First-principles data

Compound; Space group; System; Functional; Remark; Result
MgO; Fm-3m; Al on Mg's site next to N on O's site, charge +1, spin 1/2, about C2v symmetry, nucleus: O with 6 Mg at 2.09 to 2.11 Å, 3.06 Å from the atom with the most spin, mean of 4 alike; HSE06; -; "isotropic ¹⁷O HFCC -0.32 MHz; uniaxial hyperfine constant b of the oxygen-17 nucleus (A∥ = a + 2b) -1.27 MHz; CQ(¹⁷O) 0.13 MHz; asymmetry parameter of the electric-field-gradient (EFG) tensor 0.25; integrated spin magnetization in the atom's Voronoi volume 0.005 electrons; p-projected spin magnetization within the atom's PAW sphere 0.005 electrons"
melt-quenched amorphous InGaZnO4 (quench rate 3 K/ps); -; "O atom (bonded to 2 In and 2 Ga; 2.73 Å from the defect) at an O vacancy holding one H (charge -1; as H on metal; the missing O was bonded to 3 Ga; nearest metals Ga at 1.7 Å, Ga at 2.0 Å, Ga at 2.2 Å, Ga at 3.0 Å and Zn at 3.3 Å)"; HSE06 on r2SCAN geometries; "such values missed their lab check; a learned potential made the glass; metals trap two of the electrons, and in HSE06 such forms are almost never as stable as charge +1"; ¹⁷O quadrupolar coupling constant C_Q 4.60 MHz
reaction SiH2I2* → SiHI2* + H* on Si-terminated NiSi2(111) precovered with 5.2 CH2CHCH2 per nm²; -; 1.15 nm² cell; harmonic transition-state theory on optB88-vdW//rev-vdW-DF2; "the same calculation in rev-vdW-DF2 missed its lab check on clean surfaces' barriers; the surface itself rearranges; the layer rearranges into a higher form than its reference, and a lower one may exist; the layer has a lower arrangement that the search missed; the search may have missed a lower arrangement of the layer; the barrier may be too low, as DFT didn't follow the whole path"; log10 of the site-normalized backward rate constant in s⁻¹ at unit coverages, 300 °C 4.4
TiSi2; Fddd; C54 structure, axes b < a < c, in uniaxial strain normal to (010), lateral lattice held; r²SCAN; -; "interatomic distance of the most elongated Ti-Si neighbor pair at 0% strain in tension 2.740 Å; interatomic distance of the most elongated Ti-Si neighbor pair at 1.2% strain in tension 2.766 Å; interatomic distance of the most elongated Ti-Si neighbor pair at 3% strain in tension 2.805 Å; interatomic distance of the most elongated Ti-Si neighbor pair at 6% strain in tension 2.871 Å; interatomic distance of the most elongated Ti-Si neighbor pair at 9% strain in tension 2.937 Å; interatomic distance of the most elongated Ti-Si neighbor pair at 12% strain in tension 3.004 Å"
Rh; Fm-3m; tin atoms randomly occupying rhodium lattice sites, 12.0 per 100 lattice sites; PBEsol; -; "RMS atomic displacement from lattice sites 0.09 Å; maximum principal strain of any cell against the equal-volume ideal crystal, uncertainty up to 2 percentage points 0.3 %"
GaN:F (P6₃mc) with [F] = 6.1×10²⁰ cm⁻³ (1.39% of N sites); -; periodic array of neutral dopants, at the undoped r2SCAN lattice, site symmetry m, no spin-orbit coupling; TASK on r2SCAN geometries; "not checked against measurements; another form is close in energy, and other methods may prefer it"; scattering potential of the dopant for conduction electrons (product of cell volume and r.m.s. matrix element, wave vector change 0.40 Å⁻¹, 0.65 eV from the band edge) 180 eV Å³
amorphous In-Ga-Zn oxide (In:Ga:Zn = 1:3:6); -; "O atom (bonded to 1 Ga and 3 Zn; 2.65 Å from the defect) at an O vacancy holding one H (charge -1; as H on metal; the missing O was bonded to 2 Ga and 1 Zn; nearest metals Ga at 1.7 Å, Zn at 1.9 Å, Ga at 2.5 Å, Zn at 3.2 Å and Ga at 3.3 Å)"; HSE06 on r2SCAN geometries; "such values missed their lab check; a learned potential made the glass; it may ionize in a larger cell; metals trap two of the electrons, and in HSE06 such forms are almost never as stable as charge +1"; ¹⁷O quadrupolar coupling constant C_Q 3.38 MHz
CdMg3Te4; P-43m; Zr_Cd, an ordered alloy; r2SCAN+rVV10; -; "Bader charge of the Zr atom in charge state +2 1.82 e; Bader charge of the Zr atom in charge state +1 1.59 e; Bader charge of the Zr atom in charge state 0 1.28 e"
a free-standing (111) film of 6 cation layers cut from monoclinic (P21/c) ZrO2; -; bare, doped with 1 Si for Zr per 49 Å² cell, dopants in the middle layers; one-shot HSE06 on r2SCAN+rVV10 orbitals and geometries; not checked against measurements; dissolution energy of SiO2 (α-cristobalite) with formation of monoclinic ZrO2 2.209 eV per Si
zinc-blende SiGe; F-43m; P_Ge–O_i, an ordered alloy, charge 0, spin 1/2, about Cs symmetry, nucleus: Si with 4 Ge at 2.40 to 2.41 Å, 5.98 Å from the atom with the most spin, mean of 2 alike; PBEsol on HSE06 geometries; "this charge is never the stable one; probably depends on the cell's size; sensitive to the k-mesh"; integrated spin magnetization in the atom's Voronoi volume 0.016 electrons
amorphous In2O3 (a-In2O3); -; "O atom (bonded to 3 In; 3.80 Å from the defect) at an O vacancy (charge +2; the missing O was bonded to 3 In; nearest metals In at 2.3 Å, In at 2.4 Å, In at 3.3 Å, In at 3.4 Å and In at 4.0 Å)"; LAK on r2SCAN geometries; "such values missed their lab check; a learned potential made the glass; includes a lasting rearrangement of the glass"; ¹⁷O quadrupolar coupling constant C_Q 3.49 MHz
antimony on Si sites in the tetragonal MoSi2(110) / N-terminated WC-type TaN(0001) coincidence interface; -; substituting on the most open Si site, one solute atom per 0.71 nm², matched at 4:9 surface cells, rotated by 0.1°, TaN strained by 2.8% and 2.5%; r²SCAN; "not checked against measurements; an idealized interface, with no sites tried inside the TaN"; impurity segregation energy with respect to a substitutional lattice site in bulk MoSi2 (negative if bound) -1.49 eV
amorphous InZnO_x (In/Zn = 2/1); -; "O atom (bonded to 2 In and 1 Zn; 2.27 Å from the defect) at interstitial H (charge +1; as a hydroxyl; nearest metals In at 2.6 Å, In at 2.6 Å, In at 2.6 Å, In at 2.7 Å and Zn at 2.8 Å)"; r²SCAN; "such values missed their lab check; a learned potential made the glass; includes a lasting rearrangement of the glass"; "¹⁷O quadrupolar coupling constant C_Q -4.02 MHz; EFG tensor asymmetry 0.69"
rutile SnO2; P42/mnm; Nb on Sn's site next to Zn on Sn's site, charge +1, spin 1, about C1 symmetry, nucleus: Sn with 6 O at 2.01 to 2.17 Å, 2.17 Å from the atom with the most spin, mean of 2 alike; PBEsol on HSE06 geometries; "not a gapped ground state in this method; the isotropic part lacks core polarization"; "a_iso(¹¹⁹Sn) 94.8 MHz; A_dip(¹¹⁹Sn) (A∥ = A_iso + 2A_dip) 2.17 MHz"
amorphous GaZnO_x (Ga/Zn = 1/5); -; "O atom (bonded to 4 Zn; 3.61 Å from the defect) at an O vacancy with one H 2.5 Å away (charge -1; as H on metal; the missing O was bonded to 1 Ga and 3 Zn; the metals nearest to the vacant site are Ga at 1.6 Å, Zn at 1.6 Å, Zn at 1.7 Å, Zn at 2.5 Å and Ga at 3.2 Å)"; r²SCAN; "such values missed their lab check; a learned potential made the glass; metals trap two of the electrons, and in HSE06 such forms are almost never as stable as charge +1"; "¹⁷O quadrupolar coupling constant C_Q 2.30 MHz; EFG tensor asymmetry 0.55"
tetragonal TiSrO3; I4/mcm; Os_Ti, charge +1, spin 3/2, about C1 symmetry, nucleus: O with 1 Os at 1.95 Å, 1 Ti at 1.98 Å and 2 Sr at 2.70 Å, 1.95 Å from the atom with the most spin, mean of 2 alike; HSE06; some of the distortion may be the host's own; "principal component of A(¹⁷O) with the smallest absolute value -4.98 MHz; intermediate-magnitude principal value of the ¹⁷O hyperfine tensor -5.09 MHz; ¹⁷O principal hyperfine coupling constant (largest in magnitude) 5.12 MHz; core-polarisation term of the isotropic ¹⁷O HFCC 4.71 MHz"
amorphous Ga2O3 (a-Ga2O3); -; "Ga atom (bonded to 5 O; 3.61 Å from the defect) at an O vacancy holding one H (charge +1; as H on metal; the missing O was bonded to 3 Ga; nearest metals Ga at 1.8 Å, Ga at 2.2 Å, Ga at 2.3 Å, Ga at 3.1 Å and Ga at 3.6 Å)"; r²SCAN; "such values missed their lab check; a learned potential made the glass; the sign means little, as η is near 1"; "⁷¹Ga C_Q 6.0 MHz; EFG tensor asymmetry 0.96"
wurtzite AlN; -; Re_Al, charge +3, spin 1/2, about Cs symmetry, nucleus: Al with 4 N at 1.85 to 2.01 Å, 3.22 Å from the atom with the most spin, mean of 2 alike; r2SCAN on HSE06 geometries; the isotropic part lacks core polarization; "²⁷Al isotropic hyperfine coupling constant 8.07 MHz; ²⁷Al dipolar hyperfine coupling b (A∥ = a_iso + 2b) 1.15 MHz"
antipolar orthorhombic (Pbca) Hf0.5Zr0.5O2 with Ba on 3.12% of the cation sites and compensating vacancies on 1.56% of the O sites; -; clamped to the polar phase's (111) plane at +1% biaxial strain, in its own lowest orientation, one quasi-random Zr16Hf15BaO63 cell; r²SCAN; not checked against measurements; "pseudocubic short-axis length 5.069 Å; intermediate axis length of the pseudocubic unit cell 5.133 Å; long-axis lattice parameter of the pseudocubic cell 5.301 Å"
Si–H bond cleavage in Si(SiH3)3-H (Si cluster model) by H2O in aqueous solution; -; 1 further explicit water, in pure water, direct path with no adduct; r2SCAN-D4/SMD//B3LYP-D4; this method missed its lab check; "Gibbs free energy barrier at 25 °C (largest rise from the reactants or any preceding minimum) 154.4 kJ/mol; log10 of the reaction rate per bond in 1/s from the Eyring equation for pure water at 25 °C -14.3"
H3PO4-mediated Zn–Te bond scission in the ZnTe model cluster Zn(OH)(H2O)2-TeH in water; -; 3 further explicit waters, etchant at 1 mol/L, a path on which the metal first binds the new group; ωB97M-V/SMD//B3LYP-D4; "this method missed its lab check; includes the metal's uptake of water; the metal may hold too few waters"; "electronic complexation energy (reactant complex minus separated reactants) -123.4 kJ/mol; Eel(TS1, Zn-O formation) − Eel(separated reactants) -106.8 kJ/mol; electronic energy ΔE of the intact-bond intermediate with a new non-aqua ligand on the metal, measured from the isolated reactants -134.8 kJ/mol; electronic energy ΔE of the second TS (rupture of the Zn–Te bond) measured from the separated reactants -88.7 kJ/mol; electronic energy change from the isolated reactants to the product complex -100.3 kJ/mol"
conversion of adsorbed Si2H6 and adsorbed iodine into adsorbed SiH3SiH2 and adsorbed HI on Si/Ti-terminated Ti5Si3(0001); -; -; rev-vdW-DF2; "not checked against measurements; the program warned about an electronic state"; surface reaction energy ΔE, each adsorbate in its own cell 2.01 eV
otherwise clean GaN(10-10); -; reaction H* + H* → H2(g) (recombinative desorption) at two top atoms that face each other across a trough (Ga-H and N-H), 1.32 nm² cell; transition-state theory on HSE06-D3(BJ)//r2SCAN+rVV10; r2SCAN+rVV10 missed its lab check on barriers; "base-10 logarithm of the barrier-crossing rate constant in s⁻¹ at 700 °C 5.9; base-10 logarithm of the barrier-crossing rate constant in s⁻¹ at 900 °C 7.1; base-10 logarithm of the barrier-crossing rate constant in s⁻¹ at 1100 °C 8.0"
vapor-phase conversion of RuH3(O)F and SiH4 into RuH4(O) and SiH3F by exchange of ligands; -; -; CCSD(T)//ωB97X-D3(BJ); "not checked against measurements; a species has a lower, rearranged form; its basis overbinds saddles with such heavy atoms, so the barrier is probably too low"; enthalpy of activation at 298 K (singlet pathway, from separated reactants) -0.3 kJ/mol
reaction Hf(CH3O)(MeCp)2(CH3)(NH2)* → Hf(CH3O)(MeCp)2(CH3)(NH)* + H* on Hf/N-terminated HfN(100); -; -; harmonic transition-state theory on RPBE//rev-vdW-DF2; DFT didn't follow the whole path; "decadic logarithm of the forward rate coefficient in s⁻¹ at 200 °C 3.3; decadic logarithm of the forward rate coefficient in s⁻¹ at 300 °C 5.0; decadic logarithm of the forward rate coefficient in s⁻¹ at 400 °C 6.3; log10 of the site-normalized backward rate constant in s⁻¹ at unit coverages, 300 °C 0.0"
4H-SiC; P63mc; Mg_Si–O_i, 4H polytype, charge -1, spin 1/2, on the quasi-cubic site of Si, about Cs symmetry, nucleus: C with 3 Si at 1.82 to 1.84 Å and 1 Mg at 2.07 Å, 3.17 Å from the atom with the most spin; HSE06; -; "smallest-magnitude principal value of the ¹³C hyperfine tensor 21.1 MHz; ¹³C hyperfine tensor eigenvalue with the second-largest absolute value 21.3 MHz; largest-magnitude principal value of the ¹³C hyperfine tensor 38.6 MHz; core-polarization correction to the ¹³C Fermi-contact hyperfine coupling -5.92 MHz"
amorphous In-Ga-Zn-O (In:Ga:Zn = 2:1:3); -; O atom (bonded to 1 In and 3 Zn at 1.93 to 2.23 Å), defect-free, quenched sample 6; r2SCAN with semicore states; "such values missed their lab check; a learned potential made the glass"; ¹⁷O quadrupolar coupling constant C_Q -2.81 MHz
dissociation RuO4* → RuO3* + O* on the mixed Ru/Si-terminated RuSi(110) surface (CsCl structure) precovered with 7.2 CH3 per nm²; -; 0.97 nm² cell; r2SCAN+rVV10//rev-vdW-DF2; "the same calculation in rev-vdW-DF2 missed its lab check on clean surfaces' barriers; the surface itself rearranges; no saddle, and the path may rise further"; highest energy on the proposed pathway, relative to the vapour-phase reactant -4.85 eV
the reaction SiH3Cl* → SiH3* + Cl* on Si-terminated tetragonal MoSi2(112) precovered with 16.9 F per nm²; -; 1.24 nm² cell; r2SCAN+rVV10//rev-vdW-DF2; "the same calculation in rev-vdW-DF2 missed its lab check on clean surfaces' barriers; the surface itself rearranges; the layer has a lower arrangement that the search missed; may include a further rebuilding of the surface"; forward barrier Ea,fwd, referenced to the adsorbed reactant 2.80 eV
polar orthorhombic (Pca21) ZrO2 with La on 6.25% of the cation sites and compensating vacancies on 1.56% of the O sites; -; (001) film at -2% biaxial strain, one quasi-random Zr30La2O63 cell, uniform polarization reversal with oxygen crossing the cation planes, through Pbcm; HSE06 on r2SCAN+rVV10 geometries; not checked against measurements; energy barrier to polarisation reversal, ΔEb 138.8 meV per formula unit
H interstitial near where Al2SiO5 meets the (0001) face of GaN; -; 5.1 Å into the GaN from interface 2, the N face, (000-1), of GaN against Al2SiO5, bonded to 1 N at charge +1, bonded to 3 Ga at charge -1; r²SCAN; "one site in one model; one charge is only metastable; the same calculation in HSE06 missed its lab check"; "Fermi level position above the GaN VBM where the stable charge state changes between +1 and 0 3.71 eV; Fermi level position above the GaN VBM where the stable charge state changes between +1 and -1 2.58 eV"
c-Si; -; Sn_Si–Zn_Si, net spin 1 μB at charge -1 and 0 μB at charge -2; HSE06; such values missed their lab check; FWHM at 0 K of the luminescence from hole capture by a centre of charge -2 0.13 eV